Q: What does PBEsol+D3 give for V_S⁰ in demicheleite-(Cl) (BiSCl) (supercell size: 24 atoms, reference: pure elements) (remark: doubtful: it includes the strain energy of another functional's geometry)?
A: The formation energy is 1.9 eV.